First-principles data

At the DD-RSH-CAM level, In_Cd in CdCsErTe3 (Cmcm) (remark: 4f levels left out) shows a transition level above valence band (+1/-1) of 1.99 eV and a transition level below conduction band (+1/-1) of 0.56 eV.